DFT results

compound; space group; case; method; remark; result
cubic ordered RuGe₀.₅Si₀.₅; Fm-3m; (1 1 0) face, 8.4 Å film; r²SCAN; doubtful; density of states within about 0.2 eV of the Fermi level 0.384 states/eV per atom
orthorhombic SrIn₂Bi; Pmmn; (1 0 0) face, 9.7 Å film; GGA-PBEsol; -; density of states within about 0.2 eV of the Fermi level 0.495 states/eV per atom
monoclinic Y₂PtGa₂; C2/m; (0 1 0) face, 4.3 Å film; GGA-PBEsol; -; work function 3.65 eV
trigonal Nb₁₀Si₆C; P-31m; neutral Si antisite on the Nb site (site 1 of 3), 34-atom cell, from the pure elements; HSE; doubtful: it includes the strain energy of another functional's geometry; defect formation energy 1.93 eV
Ru3Pt5Al8; Pm-3m; -; DFT-LDA; doubtful; density of states within about 0.4 eV of the Fermi level 0.426 states/eV per atom
trigonal Rb₂LiCrI₆; P-3m1; -; HSE; -; net moment 0.30 μB per atom
CaZnF5; C2/c; Hg substituting for Zn, 1 in 4; MACE-MPA-0 (machine-learned potential); -; substitution energy 2.32 eV
monoclinic ordered Sn₀.₅Ge₀.₅Se₂; P2₁/m; -; HSE06+D3; -; calculated smallest direct gap 0.992 eV